Q: What does r²SCAN+rVV10 give for the reaction Si-CH3 + H2 → Si-H + CH4 of one molecule with one Si-CH3 bond in hydrogenated amorphous SiCN with 39 atomic percent hydrogen (simulated as Si36N22C28H54) (scissile bond of 1.85 Å chosen to give a low-energy product, attacked Si center bearing 2 N and 2 C, departing C bearing 3 H and 1 Si, angled 108°, 110° and 114° from that bond) (remark: this method missed its lab check on reaction energies; the glass is a bond-switching model)?
A: The ΔG_rxn (25 °C, gas-phase byproduct, each gas at 1 bar) is -0.60 eV, the ΔG_rxn (400 °C, gas-phase byproduct, each gas at 1 bar) is -0.69 eV and the ΔG_rxn (900 °C, gas-phase byproduct, each gas at 1 bar) is -0.75 eV.

Q: What does r²SCAN+rVV10 give for the reaction Si-O + H2 → Si-H + H-O of one molecule with one Si-O bond in phosphosilicate glass (PSG) with P:Si = 1:8 (Si32P4O74 model) (single 1.63 Å bond picked for low TS energy, attacked Si 4-fold coordinated by O, leaving O 2-fold coordinated by Si, bond angle at that O 127°) (remark: this method missed its lab check on reaction energies; the glass is a bond-switching model)?
A: The ΔG of reaction at 25 °C, 1 bar per gas is 1.46 eV, the ΔG of reaction at 400 °C, 1 bar per gas is 1.91 eV and the ΔG of reaction at 900 °C, 1 bar per gas is 2.50 eV.